DFT results

When gaseous W(CO)3(N2) (name: tricarbonyl(dinitrogen)tungsten) is calculated with binary-encounter-Bethe (BEB) theory on Hartree-Fock orbitals with an ωB97M-V threshold (remark: not checked against measurements; its ionization threshold is unsure; Hartree-Fock's electronic state may differ from DFT's), the total ionisation cross section σ_ion for 8 eV electrons is 0.0492 Å², the total ionisation cross section σ_ion for 10 eV electrons is 1.05 Å², the total ionisation cross section σ_ion for 12 eV electrons is 2.12 Å², the total ionisation cross section σ_ion for 15 eV electrons is 3.43 Å², the total ionisation cross section σ_ion for 20 eV electrons is 5.94 Å² and the total ionisation cross section σ_ion for 30 eV electrons is 10.8 Å².
We ran CCSD(T)//ωB97X-D3(BJ) on the gas-phase dissociation SiCpH2 → SiH2 + Cp (remark: not checked against measurements) and found that its dissociation energy at 0 K is 2.05 eV.